Calculated properties

- La2Au in C2/m: r2SCAN meta-GGA average QTAIM atomic volume of La 29.7 Å^3, average QTAIM atomic volume of Au 32.3 Å^3
- PtAu3Ga2 in Cmc21: r2SCAN meta-GGA average QTAIM atomic volume of Pt 19.6 Å^3, average QTAIM atomic volume of Au 19.4 Å^3, average QTAIM atomic volume of Ga 11.9 Å^3
- K4TlF5 in Immm: r2SCAN meta-GGA average QTAIM atomic volume of K 19.5 Å^3, average QTAIM atomic volume of Tl 28.7 Å^3, average QTAIM atomic volume of F 17.5 Å^3
- HgBeS2 in Pna21: r2SCAN meta-GGA average QTAIM atomic volume of Hg 22.9 Å^3, average QTAIM atomic volume of Be 2.0 Å^3, average QTAIM atomic volume of S 26.0 Å^3
- Ca$_{2}$HgTe$_{4}$O$_{10}$Cl$_{2}$ in P$\bar{1}$, triclinic: r2SCAN meta-GGA average QTAIM atomic volume of Ca 12.1 Å^3, average QTAIM atomic volume of Hg 18.5 Å^3, average QTAIM atomic volume of Te 20.7 Å^3, average QTAIM atomic volume of Cl 30.9 Å^3, average QTAIM atomic volume of O 15.5 Å^3
- BaAuAs in P63/mmc: r2SCAN+rVV10 average QTAIM atomic volume of Ba 26.1 Å^3, average QTAIM atomic volume of Au 27.5 Å^3, average QTAIM atomic volume of As 27.5 Å^3
- PdPt14Cu in Amm2: r2SCAN meta-GGA average QTAIM atomic volume of Pd 13.9 Å^3, average QTAIM atomic volume of Pt 15.5 Å^3, average QTAIM atomic volume of Cu 10.3 Å^3
- Y$_{6}$IrSe$_{3}$S$_{2}$ in C2/m, monoclinic: r2SCAN meta-GGA average QTAIM atomic volume of Y 15.6 Å^3, average QTAIM atomic volume of Ir 34.6 Å^3, average QTAIM atomic volume of Se 32.0 Å^3, average QTAIM atomic volume of S 27.8 Å^3
- Mg$_{3}$Si$_{6}$As$_{8}$ in P4$_{3}$32, cubic: r2SCAN meta-GGA average QTAIM atomic volume of Mg 7.3 Å^3, average QTAIM atomic volume of Si 14.7 Å^3, average QTAIM atomic volume of As 35.7 Å^3
- Mg(NH$_{3}$)$_{2}$Br$_{2}$ in Pnma, orthorhombic: r2SCAN+rVV10 average QTAIM atomic volume of Mg 5.6 Å^3, average QTAIM atomic volume of N 16.5 Å^3, average QTAIM atomic volume of H 3.8 Å^3, average QTAIM atomic volume of Br 37.9 Å^3
- PbTa$_{3}$(PO$_{4}$)$_{6}$ in R3, rhombohedral: r2SCAN meta-GGA average QTAIM atomic volume of Pb 17.0 Å^3, average QTAIM atomic volume of Ta 9.0 Å^3, average QTAIM atomic volume of P 2.8 Å^3, average QTAIM atomic volume of O 16.6 Å^3
- V$_{12}$Au$_{3}$Ge in Pmmm, orthorhombic: r2SCAN meta-GGA average QTAIM atomic volume of V 11.8 Å^3, average QTAIM atomic volume of Au 22.7 Å^3, average QTAIM atomic volume of Ge 19.3 Å^3
- Y$_{3}$Mg$_{3}$Rh$_{2}$Al in P$\bar{6}$2m, hexagonal: r2SCAN meta-GGA average QTAIM atomic volume of Y 17.3 Å^3, average QTAIM atomic volume of Mg 7.7 Å^3, average QTAIM atomic volume of Rh 37.9 Å^3, average QTAIM atomic volume of Al 43.2 Å^3
- LiAc3Ti2O9 in P-3m1: r2SCAN meta-GGA average QTAIM atomic volume of Li 2.7 Å^3, average QTAIM atomic volume of Ac 20.1 Å^3, average QTAIM atomic volume of Ti 6.5 Å^3, average QTAIM atomic volume of O 12.4 Å^3
- MgCdGeCl$_{6}$ in P4$_{2}$nm, tetragonal: r2SCAN+rVV10 average QTAIM atomic volume of Mg 5.6 Å^3, average QTAIM atomic volume of Cd 15.8 Å^3, average QTAIM atomic volume of Ge 16.3 Å^3, average QTAIM atomic volume of Cl 30.0 Å^3
- V2NiPd in P4/mmm: r2SCAN meta-GGA average QTAIM atomic volume of V 10.5 Å^3, average QTAIM atomic volume of Ni 14.0 Å^3, average QTAIM atomic volume of Pd 16.9 Å^3
- Sr$_{3}$Ce$_{2}$ZrP$_{6}$ in C2/m, monoclinic: r2SCAN+rVV10 average QTAIM atomic volume of Sr 19.1 Å^3, average QTAIM atomic volume of Ce 19.7 Å^3, average QTAIM atomic volume of Zr 14.4 Å^3, average QTAIM atomic volume of P 32.0 Å^3
- Rb$_{2}$CuNiCl$_{6}$ in I4/mmm, tetragonal: r2SCAN+U average QTAIM atomic volume of Rb 26.3 Å^3, average QTAIM atomic volume of Cu 11.2 Å^3, average QTAIM atomic volume of Ni 10.4 Å^3, average QTAIM atomic volume of Cl 27.5 Å^3
- TlMnNpSe$_{3}$ in P2$_{1}$/m, monoclinic: r2SCAN+rVV10 average QTAIM atomic volume of Tl 31.2 Å^3, average QTAIM atomic volume of Mn 13.9 Å^3, average QTAIM atomic volume of Np 21.9 Å^3, average QTAIM atomic volume of Se 34.5 Å^3
- VPd$_{6}$Te in P4/mmm, tetragonal: r2SCAN meta-GGA average QTAIM atomic volume of V 10.2 Å^3, average QTAIM atomic volume of Pd 16.0 Å^3, average QTAIM atomic volume of Te 19.4 Å^3
- Sc$_{4}$Fe$_{3}$Al$_{16}$ in P4/mmm, tetragonal: r2SCAN meta-GGA average QTAIM atomic volume of Sc 11.7 Å^3, average QTAIM atomic volume of Fe 29.2 Å^3, average QTAIM atomic volume of Al 15.3 Å^3
- CaPdO$_{3}$ in P2$_{1}$/m, monoclinic: r2SCAN meta-GGA average QTAIM atomic volume of Ca 10.9 Å^3, average QTAIM atomic volume of Pd 11.1 Å^3, average QTAIM atomic volume of O 11.5 Å^3
- UCoSi2 in Cmcm: r2SCAN meta-GGA average QTAIM atomic volume of U 19.9 Å^3, average QTAIM atomic volume of Co 13.8 Å^3, average QTAIM atomic volume of Si 15.3 Å^3
- ScRuAl$_{2}$ in P2$_{1}$/m, monoclinic: r2SCAN meta-GGA average QTAIM atomic volume of Sc 11.4 Å^3, average QTAIM atomic volume of Ru 31.9 Å^3, average QTAIM atomic volume of Al 11.8 Å^3